Computed values

[r2SCAN+U+rVV10] NaCrF6 [Pnma] (remark: the magnetic order is undecided): maximum local magnetic moment = 0.85 μ_B, μ_0M_s = 0.12 T, E(lowest non-FM order) − E(FM) = 0.0 meV per magnetic atom
[DFT-r2SCAN] Nd6U12Pt23 [P-3] (remark: 4f moments left out): maximum local magnetic moment = 2.23 μ_B, μ_0M_s = 0.41 T, absolute value of the spin polarization at E_F = 48 %, E(lowest non-FM order) − E(FM) = 12 meV per magnetic atom